Calculated properties

| Compound | System | Functional | Remark | Result |
|---|---|---|---|---|
| Ag(111) with 3.5 Cl per nm² on its terrace | etch step *AgCl + *Cl → AgCl2(g) (the Ag is an adatom, and takes Cl from the terrace), 1.15 nm² cell | r2SCAN+rVV10 | not checked against measurements; the open-shell product is less sure; the product is barely a minimum | desorption energy of the gaseous product 3.67 eV |
| c-Si | defect pair of a substitutional nitrogen atom and a silicon vacancy, net spin 0 μB at charge +1 and 1 μB at charge 0 | HISS | the carrier changes its orbital on the way; from an extrapolated curve; such barriers missed their lab check, and real ones can be far lower | classical capture barrier from the configuration-coordinate curves (electron capture at charge +1) 1.12 eV |
| one Rh atom on free-standing monolayer 1H-MoS2 with a vacancy of one Mo and all its six S neighbours | - | RPBE on r2SCAN+rVV10 geometries | the same calculation in r2SCAN+rVV10 missed its lab check; includes a lasting relaxation of the sheet; the empty opening is metastable | binding energy (at its deepest site, against the free atom, positive if bound) 6.57 eV; energy relative to an adatom on the pristine sheet (at its deepest site) -4.21 eV |
| adsorbed O atom on CHC-precovered Rh(111), CHC precoverage 4.0 × 10¹⁴ cm⁻² | 1.01 nm² cell | rev-vdW-DF2 | the surface itself rearranges | shortest bond from adsorbate O to surface Rh 1.99 Å |
| SiBr4 adsorbate on TiN(111) capped with a saturated NH layer in place of the next N layer | coverage 1.08 per nm², intact | r2SCAN+rVV10 | an idealized termination | deformation energy of the surface 0.00 eV; deformation energy of the adsorbate 0.01 eV; interaction energy of the deformed adsorbate and surface -0.50 eV; nonlocal dispersion term of the adsorption energy -0.37 eV; zero-point energy change on adsorption 0.00 eV; highest harmonic wavenumber of the adsorbate 477 cm-1 |
| an isolated pair of neutral Cs and Pt atoms | lowest electronic state found, spin-unrestricted | scalar-relativistic r2SCAN | spin-contaminated, so the true ground state's may differ | net number of unpaired spins (0.9 Å apart) 1 |
| formation of [YF3(H2O)4] from [YF2(H2O)6]⁺ and F⁻ in aqueous solution with release of 2 H2O | - | ωB97M-V/SMD//B3LYP-D4 with 12 explicit outer waters | this method missed its lab check; the method's mean absolute error on like measurements is 1.8 log units | log10 of the binding constant at 25 °C 1.3; standard Gibbs energy of reaction at 25 °C -7.4 kJ/mol |
| a 3-atom Mo cluster on bare β-Si3N4(0001) | lowest form found, unreacted with the surface | r2SCAN+rVV10 | this method missed its lab check; an atom lies within the surface; the surface is metastable, as it has a lower form | energy to detach one atom as an isolated adatom -0.02 eV |